When an O atom (bonded to 1 In and 3 Zn at 1.90 to 2.19 Å) in amorphous indium gallium zinc oxide with an atomic ratio of In:Ga:Zn = 2:1:3 (melt-quench model no. 7, without defects) is calculated with r²SCAN (remark: such values missed their lab check; a learned potential made the glass), the ¹⁷O quadrupolar coupling constant C_Q is -2.48 MHz and the asymmetry ηQ of the quadrupole coupling tensor is 0.22.